First-principles data

| Formula | System | Method | Remark | Result |
|---|---|---|---|---|
| a free-standing (111) film of 8 cation layers cut from polar orthorhombic (Pca21) Hf0.5Zr0.5O2 | polar axis c, Hf and Zr in alternate planes, with 4 H2O taken up on each face per 45 Å² cell | LDA on r2SCAN+rVV10 geometries | not checked against measurements; includes the effect of the field from its faces' net charge | slab energy in excess of the bulk crystal and free H2O at 0 K, divided by the total area of both surfaces -0.507 J m⁻²; E_form from bulk monoclinic P21/c and free molecular H2O at 0 K -46.5 meV per cation |
| unsupported 2-cation-layer (111) slab cleaved from ferroelectric o-HfO2 (Pca21) | after in-plane cell relaxation, using pre-relaxation areas, no surface passivation, c as polar axis, P+ and P− faces as cut | LDA on r2SCAN+rVV10 geometries | not checked against measurements; the film left that phase as it relaxed, and what it became depends on the search | surface excess energy per unit area relative to the parent crystal, averaged over both sides 1.033 J m⁻²; excess energy over the monoclinic bulk crystal (space group P21/c) 772.7 meV per cation; vacuum-level shift on going from the negatively to the positively polarised face 0.00 eV |
| unsupported 8-cation-layer (011) slab cleaved from ferroelectric o-ZrO2 (Pca21) | polar axis along c, 3 O replaced by NH on each surface per 38 Å² cell | one-shot HSE06 on r2SCAN+rVV10 orbitals and geometries | not checked against measurements; includes the effect of the field from its faces' net charge; it may have no barrier to the lower form; only metastable | area-normalized excess energy ΔE/2A (average of both faces, relative to the crystal and free NH3 and H2O at 0 K) 2.773 J m⁻²; excess energy over the bulk monoclinic (P21/c) polymorph and free NH3 and H2O molecules at 0 K 880.9 meV per cation |